Simulation summary

With ωB97X-D3(BJ), we obtain for gaseous Ru(dmbd)(CO)2⁻ (doublet, anion of: dicarbonyl(2,3-dimethylbutadiene)ruthenium) a ZPE correction of 4.341 eV.